{"compound": "B2 InY", "method": "PET-MAD-S 1.6 (machine-learned potential)", "remark": "without LO-TO splitting", "highest Γ-point phonon frequency [cm⁻¹]": 125}
{"compound": "alpha-LiH2N", "space_group": "I-4, no. 82", "method": "HSE06", "computed band gap Eg [eV]": 4.94}